* rutile TiO2 [P4_2/mnm], F-Al pair (F(O)–Al(Ti)), charge -1, spin 1/2, about C1 symmetry, nucleus: Ti with 6 O at 1.92 to 2.00 Å, 3.57 Å from the atom with the most spin, mean of 2 alike: HSE06 (remark: hardly checked against measurements for such a metal; the orbital term is left out, and may be large) dipolar hyperfine constant T for ⁴⁷Ti (A∥ = a_iso + 2T) -0.40 MHz
* amorphous In-Zn oxide (In:Zn = 1:3), Zn atom (bonded to 4 O; 2.66 Å from the defect) at interstitial H (charge +1; as a hydroxyl; nearest metals Zn at 2.2 Å, Zn at 2.3 Å, Zn at 2.5 Å, Zn at 2.7 Å and Zn at 2.7 Å): HSE06 on r²SCAN geometries (remark: such values missed their lab check; a learned potential made the glass) ⁶⁷Zn quadrupolar coupling constant C_Q 21.7 MHz
* fluorinated bixbyite In2O3(111) with 3.4 F/nm², reaction In(OiPr)2* + F* + iPrOH(g) → In(OiPr)3* + HF(g) at a top In atom (originally bonded to 3 O and 3 F), 1.78 nm² slab cell: ωB97M-V//r²SCAN+rVV10 (remark: not checked against measurements; a state may be metastable) ΔE_rxn for the ligand-uptake step 0.08 eV
* aqueous cleavage of the Ge-N bond of Ge(OH)3-NHGeH3 (a cluster model of germanium oxynitride) by H2O2 (keeping its O-O bond), 3 added explicit waters, c(etchant) = 1 mol/L, along the associative path: LC-ωPBE-D3(BJ)/SMD//B3LYP-D4 (remark: this method missed its lab check) free energy of activation ΔG_act (25 °C, max. rise from reactants or any prior minimum) 52.6 kJ/mol, log10(k_Eyring/s⁻¹) per bond at 25 °C with 1 mol/L etchant 3.6
* AlN(0001) with 0.75 F per top-layer Al atom, surface F atom (bonded to Al; 0.1 Å below the adsorbate-free surface's top heavy atom; one of 2 alike) beside reacted SiH2Cl2 (split into ClH2Si (on Al and F) and Cl (on Al)), θ = 1.00 nm⁻²: r²SCAN on r²SCAN+rVV10 geometries (remark: the slab has an unscreened polarization field; other products may be lower) net Bader charge of the fluorine atom in the ground state -0.86 e, net Bader charge of the core-ionized fluorine atom, core-hole charge included -0.03 e, difference between the highest and lowest initial-state F 1s shifts of like atoms 0.08 eV
* aqueous Si-O scission with NH3 as the etching species (Si(OSiH3)3-OH cluster for SiO2), associative alternative to the lowest reaction path identified, at 1 M etchant with 3 more explicit waters: ωB97M-V/C-PCM//B3LYP-D4 (remark: this method missed its lab check) free energy of activation ΔG_act (25 °C, max. rise from reactants or any prior minimum) 142.7 kJ/mol
* β-Si3N4(0001) with 6.0 NH2/nm² and 6.0 NH/nm², band of the skeletal bend at CH bonded to two C and Ru (mixed with the skeletal bend at Ru bonded to six C and N; skeletal bend at C bonded to O and Ru; the lower in wavenumber of 2 such; 2 modes per cell) at the reacting site after the step Ru(chd)(CO)3 → Ru(chd)(CO)2* + CO (chd = 1,3-cyclohexadiene), 1.5 nm² per periodic cell: PBEsol (remark: such values missed their lab check in r2SCAN+rVV10; the product may have lower forms) intensity-weighted harmonic frequency ΣI_iω_i/ΣI_i 529 cm-1
* transition state of hydrogen in-diffusion at the Al–Ru-terminated RuAl(110) surface, between the most stable absorbed states of H at depths ≤ 2.15 Å and 2.15–4.3 Å, at 1.3 atoms/nm²: rev-vdW-DF2 greatest distance moved by a host atom 0.25 Å, strain energy in the host matrix 0.34 eV
* amorphous InGaZnO4 (cooled at 3 K/ps), Zn atom (neighbours O at 1.97, 2.03 and 2.05 Å; H at 1.62 Å; nearest metal Zn at 2.77 Å; 1.62 Å from the defect) at an O vacancy with one H 2.2 Å away (charge -1; as H on metal; the missing O was bonded to 2 Ga and 1 Zn; the metals nearest to the vacant site are Ga at 1.6 Å, Ga at 1.6 Å, Zn at 2.1 Å, Ga at 3.2 Å and Zn at 3.4 Å): r2SCAN (remark: not checked against measurements; a learned potential made the glass; metals trap two of the electrons, and in HSE06 such forms are almost never as stable as charge +1; without the cell's charged background, about 0.2 eV higher per unit of positive charge; with the core hole its sign may differ) initial-state Zn 1s core-level binding energy shift relative to the Zn average in the defect-free film 0.72 eV, ΔE_B(Zn 1s, initial state) with respect to the same site in the defect-free cell 0.34 eV
* reaction SiH3SiH2* → SiH3* + SiH2* on Ni-terminated δ-Ni2Si(100) (axes b < a < c) precovered with 13.4 Si per nm², slab cell with a surface area of 1.05 nm²: harmonic transition-state theory on RPBE//rev-vdW-DF2 (remark: the surface itself rearranges) log10(k_1/s⁻¹), forward step, T = 200 °C -3.1, log10(k_1/s⁻¹), forward step, T = 300 °C -0.4, log10(k_1/s⁻¹), forward step, T = 400 °C 1.5, log10 of the reverse rate constant in s⁻¹ at 300 °C, per site at unit coverages -3.1
* Ta3N5 [Cmcm], interstitial Ag: DD-RSH-CAM (remark: a lower state may be missing; a charge may not be stable; a further charge may be stable; this method missed its lab check) highest stable defect charge state 3 e
* GaAs (F-43m) with Sn replacing 3.12% of the As atoms (6.9×10²⁰ cm⁻³), neutral dopants arranged periodically, fixed undoped r2SCAN cell, without spin-orbit interaction: HSE06 on r²SCAN geometries (remark: not checked against measurements) free-hole count per dopant 1, theoretical intrinsic band gap of the host material 1.304 eV
* bare tetragonal SrTiO3(001), TiO2-ended, ordered monolayer of the carboxylic acid C7H6O2 (R-COOH → RCOO* + H*, R = phenyl, H* on a surface anion), molecules packed at 4.95 per nm², 3 to a cell: r²SCAN+rVV10 on rev-vdW-DF2 geometries (remark: not checked against measurements) reaction energy per molecule relative to the uncoated surface and gas-phase molecules (negative = favorable) -2.31 eV
* gas-phase dissociative ionization e⁻ + TeCl(OSiMe3) → TeCl⁺ + OSiMe3 + 2 e⁻: PBE0-D3(BJ)//ωB97X-D3(BJ) (remark: not checked against measurements) thermodynamic threshold (T = 0 K) 11.57 eV
* polar Pca2₁ phase of ZrO2 with 3.12 cat.% Ba and 3.12 cat.% W, σ = 0, Zr30BaWO64 SQS (one configuration), monodomain, direction 1 = longest axis, direction 3 = +P defined from the fluorite structure: r²SCAN+rVV10 frozen-ion piezoelectric stress coefficient e33 0.65 C m⁻², e33^int -2.75 C m⁻², C33 (clamped-ion) 415 GPa
* amorphous In-Ga-Zn oxide (In:Ga:Zn = 1:1:2), O atom (of a hydroxyl; neighbours Zn at 2.04 Å (which has 4 O), Zn at 2.07 Å (4 O), In at 2.36 Å (5 O); H at 0.966 Å; 0.97 Å from the defect) at an O vacancy holding two H (charge +2; as one H on metal and a hydroxyl; the missing O was bonded to 1 In, 1 Ga and 2 Zn; nearest metals Zn at 2.0 Å, Zn at 2.0 Å, In at 2.2 Å, Ga at 2.4 Å and Zn at 3.4 Å): HSE06 ΔSCF on r²SCAN geometries (remark: a learned potential made the glass; without the cell's charged background, about 0.2 eV higher per unit of positive charge) oxygen 1s core-level binding energy minus its mean value in the film without defects 1.94 eV
* dissociation of adsorbed Al(CH3CH(CH2)CH3)(cyclopentadienyl) into adsorbed Al(cyclopentadienyl) and adsorbed CH3CH(CH2)CH3 on the Al-terminated (10-11) surface of Ni2Al3: harmonic transition-state theory on optB88-vdW//rev-vdW-DF2 (remark: the same calculation in rev-vdW-DF2 missed its lab check on barriers) log10(k_1/s⁻¹), forward step, T = 200 °C 7.5, log10(k_1/s⁻¹), forward step, T = 300 °C 8.5, log10(k_1/s⁻¹), forward step, T = 400 °C 9.2, log10 of the reverse rate constant in s⁻¹ at 300 °C, per site at unit coverages 3.9
* pristine (111) facet of Pd, ordered monolayer of the amine C12H27N (R-NH2 → RNH2*, R = dodecyl), molecules packed at 5.09 per nm², 1 to a cell: optB88-vdW on rev-vdW-DF2 geometries (remark: not checked against measurements; r2SCAN+rVV10's magnetism here may be an artefact; noisy by about 0.05 eV) surface work function prior to functionalisation 5.59 eV
* amorphous In-Ga mixed oxide with a molar In-to-Ga ratio of 1:2, O atom (bonded to 1 In and 2 Ga; to 2 In and 2 Ga without the defect; 3.26 Å from the defect) at interstitial H (charge -1; as a hydroxyl; nearest metals Ga at 2.5 Å, In at 2.6 Å, Ga at 2.8 Å, In at 2.9 Å and Ga at 2.9 Å): r2SCAN (remark: not checked against measurements; a learned potential made the glass; metals trap two of the electrons, and in HSE06 such forms are almost never as stable as charge +1; includes a lasting rearrangement of the glass; without the cell's charged background, about 0.2 eV higher per unit of positive charge; with the core hole its sign may differ) initial-state O 1s core-level binding energy shift relative to the O average in the defect-free film 0.18 eV, ΔE_B(O 1s, initial state) with respect to the same site in the defect-free cell -0.27 eV
* W monomer on Mo(110) with a quarter of the first-layer atoms replaced by Zn: RPBE (remark: not checked against measurements; the added element's arrangement is assumed) E_a for hopping along the fast-diffusion direction 1.703 eV, activation barrier for atomic exchange between the adatom and the surface layer 1.082 eV
* GaAlSb2 [P-4m2], substitutional Re on the Ga site (Re(Ga)), ordered phase of the alloy, optimal growth conditions for incorporation, chemical potentials of -0.21 eV (Re) and -0.41 eV (Ga) relative to their elemental references: r²SCAN+rVV10 with HSE06 band edges (remark: not checked against measurements) E_form at the VBM (q = +2) 3.38 eV, E_form at the VBM (q = +1) 3.28 eV, E_form at the VBM (q = 0) 3.51 eV, E_form at the VBM (q = -1) 4.68 eV, E_form at the VBM (q = -2) 6.20 eV, defect formation enthalpy with the Fermi energy at midgap 3.51 eV
* amorphous Ga-Zn mixed oxide with a molar Ga-to-Zn ratio of 1:5, O atom (neighbours Ga at 1.78 Å (which has 4 O), Ga at 1.83 Å (4 O), Zn at 2.00 Å (4 O)), quenched structure 1, no defects, broadening of 1 eV, energy axis shifted so the ZnO peak matches experiment: LAK with a full core hole on r²SCAN geometries (remark: not checked against measurements; a learned potential made the glass) peak absorption cross section at the oxygen K edge (1st peak out of 4) 0.80 Mb, O K-edge XANES peak height (absolute cross section, 2nd of 4 peaks) 1.10 Mb, maximum cross-section of the 3rd of 4 peaks in the O K-edge absorption spectrum 0.60 Mb, O K-edge absorption cross section at the 4th of 4 peaks 0.37 Mb
* gas-phase dissociative electron attachment e⁻ + Si(OMe)2(OiPr) → Si(OMe)(OiPr) + OCH3⁻: CCSD(T)//ωB97X-D3(BJ) (remark: not checked against measurements) thermodynamic threshold (T = 0 K) 1.30 eV
* aqueous [CeF2(H2O)7]²⁺, tricapped trigonal prismatic, singlet: B3LYP-D4/C-PCM with no outer waters O–H bond length for the most positively charged H 0.972 Å, zero-point vibrational energy 455.7 kJ/mol, ligancy of Ce 9
* a-Ga2O3, O atom (bonded to 2 Ga; 3.13 Å from the defect) at an O vacancy holding one H (charge -1; as H on metal; the missing O was bonded to 3 Ga; nearest metals Ga at 1.5 Å, Ga at 1.8 Å, Ga at 2.2 Å, Ga at 3.3 Å and Ga at 3.4 Å): r2SCAN (remark: such values missed their lab check; a learned potential made the glass; metals trap two of the electrons) electric quadrupole coupling constant C_Q of the O-17 nucleus 5.61 MHz, η_Q 0.89
* reaction Hf(cyclo[C(CH2)CHCHCHCH])(MeCp)* → Hf(MeCp)* + cyclo[C(CH2)CHCHCHCH]* on Hf/N-terminated HfN(100): harmonic transition-state theory on RPBE//rev-vdW-DF2 (remark: the barrier may be far too high, as the path may not begin at the reactant's lowest pose; DFT didn't follow the whole path) log10 of the reverse rate constant in s⁻¹ at 300 °C, per site at unit coverages 3.7
* alpha-MoO3 [Pnma], Se on O's site, on the 4c site with 1 Mo neighbours at a mean 1.67 Å: G₀W₀@r²SCAN + r²SCAN+rVV10 relaxation energies (remark: an unsure finite-size correction; the host's gap is unsure; not converged with the cell's size; not checked against measurements) charge-state transition level (6+/4+) referenced to the VBM 0.96 eV
* Si2N2O, Si primary knock-on atom (PKA), sinoite structure with axes ordered c < b < a, struck atom with 3 N and 1 O neighbours, 200-atom supercell at 0 K, kicked along [-0.32 1 -0.84], 36° from pointing at a bonded neighbour, on a path that misses the O atom 3.6 Å ahead by 1.0 Å: r²SCAN molecular dynamics highest kinetic energy reached by any atom except the primary knock-on atom after a recoil of 32.6 eV 5.8 eV, highest kinetic energy reached by any atom except the primary knock-on atom after a recoil of 35.7 eV 6.2 eV, highest kinetic energy reached by any atom except the primary knock-on atom after a recoil of 42.8 eV 7.0 eV, highest kinetic energy reached by any atom except the primary knock-on atom after a recoil of 51.4 eV 7.8 eV, highest kinetic energy reached by any atom except the primary knock-on atom after a recoil of 56.3 eV 8.2 eV, highest kinetic energy reached by any atom except the primary knock-on atom after a recoil of 61.6 eV 8.6 eV
* gaseous Ti(C5Me5)(OMe)2, name: dimethoxo(pentamethylcyclopentadienyl)titanium: binary-encounter-Bethe (BEB) theory on G0W0 levels//ωB97X-D3(BJ) (remark: not checked against measurements) k_iz (Maxwellian, T_e = 2 eV) 1.7e-15 m³/s, k_iz (Maxwellian, T_e = 3 eV) 1.1e-14 m³/s, k_iz (Maxwellian, T_e = 5 eV) 6.1e-14 m³/s, k_iz (Maxwellian, T_e = 10 eV) 2.9e-13 m³/s
* surface-fluorinated monoclinic HfO2(001) bearing 7.6 bridging fluorine atoms per square nanometer, surface Hf atom (bonded to 4 O and 2 F, and to C of the adsorbate; 1.0 Å below the adsorbate-free surface's top heavy atom) beside intact adsorbed C2H4, θ = 0.95 nm⁻²: r²SCAN ΔSCF on r²SCAN+rVV10 geometries (remark: its lab check passed, but had no case like this; one of several forms of this termination; the surface is metastable, as it has a lower form; its calibration, in a metal, may not carry over; less sure for a transition metal in a compound) Hf 4f7/2 BE (vs. E_vac of the adsorbate-free surface, one-point calibration to experiment) 22.73 eV
* polar Pca2₁ phase of HfO2 with 3.12 cat.% Sr and 6.25 cat.% Nb, no applied stress, one quasirandom Hf29Nb2SrO64 supercell, lowest-energy route found for polarity inversion of 32 f.u., path unconstrained: HSE06 on r²SCAN+rVV10 geometries theoretical band gap E_g (at the transition state) 4.62 eV
* Nb_4 cluster supported on a WS2 monolayer, best structure from the search, no reaction with the substrate: rev-vdW-DF2 (remark: the same calculation in r2SCAN+rVV10 missed its lab check; the program warned about an electronic state) E_b/n relative to isolated gas-phase atoms (positive = bound) 4.69 eV